With PBEsol, we obtain for CaLa₂HfZn₄ in R3̄m a formation energy of -0.16 eV atom⁻¹.